Computed values

crystal	symmetry	system	theory	average volume per atom [Å^3/atom]
ordered ZnP0.5Sb1.5	Cmc2_1, #36	-	DFT-r2SCAN	27
Ba2Ge2AsP3	C2, #5	uniaxial strain ε = +1.6% along [001]	DFT-HSE06	27